First-principles data

compound & space group & method & result \\
\hline
orthorhombic Li$_{5}$ThP$_{3}$ & Cmcm & r²SCAN & ΔE$_{f}$ -0.99 eV atom⁻¹ \\
tetragonal BaIn$_{6}$Sn$_{2}$ & P4/mmm & r²SCAN & volume-specific absorption cross-section σ$_{abs}$/V of a small sphere in H₂O (400–700 nm) 9.6 μm²/μm³; volume-specific absorption cross-section σ$_{abs}$/V of a small sphere in H₂O (700–1350 nm) 2.4 μm²/μm³ \\
tetragonal CaLaPt & P4/mmm & r²SCAN & V/N 33.3 Å³/atom \\
trigonal TaNb$_{2}$Mn$_{8}$Al & P3m1 & r²SCAN & V/N 14.1 Å³/atom \\
Rb2TlInF6 & R-3 & r²SCAN & ΔE$_{f}$ -2.75 eV atom⁻¹ \\
tetragonal Ba$_{2}$Pd$_{3}$PtGa$_{4}$ & P-4m2 & r²SCAN & Drude plasma frequency 4.36 eV; rms Fermi velocity ⟨v_F²⟩^(1/2) 5.51 ×10⁵ m/s; product of electrical resistivity ρ and carrier mean free path λ 15.1 ×10⁻¹⁶ Ω m²; smallest intraband plasma frequency 2.93 eV; maximum plasma frequency 4.93 eV; ρλ along the most favorable axis 11.5 ×10⁻¹⁶ Ω m² \\
orthorhombic Ba$_{5}$Sn$_{2}$As$_{6}$ & Pbam & r²SCAN+rVV10 & electron effective mass 0.21 m0 \\
Ag2SbTe5 & P-1 & r²SCAN+rVV10 & minimum Ag–Te interatomic distance 2.76 angstrom; minimum Sb–Te interatomic distance 3.02 angstrom \\